- Mg2VO4 (magnesium vanadium oxide) in I41/amd, #141, (001) surface plane: r2SCAN surface energy per unit area 1.1 J m-2